First-principles data

- rhombohedral TeSe2 [R-3m, no. 166]: r2SCAN + spin-orbit coupling (remark: The undoped crystal's own electrons and holes change the coefficient by 10 μV/K or more up to 10¹⁹ per cm³ at 300 K, up to 10²⁰ at 600 K and up to 10²⁰ at 900 K, and the second set's often at heavier doping and lower temperature too. Those values, of which some even have their sign reversed, hang on the gap, and on giving electrons and holes the same relaxation time. r2SCAN usually makes a gap too narrow. HSE06 gives these bands a gap of 0.25 eV) intrinsic σ/τ along the a axis at 300 K 0.18 ×10¹⁸ per Ω m s, intrinsic σ/τ along the a axis at 600 K 1.6 ×10¹⁸ per Ω m s, intrinsic σ/τ along the a axis at 900 K 4.5 ×10¹⁸ per Ω m s, intrinsic c-axis conductivity normalised by the relaxation time τ at 300 K 0.16 ×10¹⁸ per Ω m s, intrinsic c-axis conductivity normalised by the relaxation time τ at 600 K 0.98 ×10¹⁸ per Ω m s, intrinsic c-axis conductivity normalised by the relaxation time τ at 900 K 2.2 ×10¹⁸ per Ω m s